Within r2SCAN+rVV10//rev-vdW-DF2, *RuOF3 → *RuF3 + *O over Ru(0001) (remark: the same calculation in rev-vdW-DF2 missed its lab check) is found to have an activation barrier from the adsorbed reactant of 0.51 eV.

Within r2SCAN+rVV10//rev-vdW-DF2, the reaction C2H6* → C2H5* + H* on Mo(110) (remark: the same calculation in rev-vdW-DF2 missed its lab check) is found to have an activation barrier from the adsorbed reactant of 0.63 eV and an energy of the transition state relative to the gas-phase reactant of 0.31 eV.